BaIr$_2$Cu (space group R3m), biaxially strained by -3.6% in the (0001) plane by HSE06 → volume 21 Å³/atom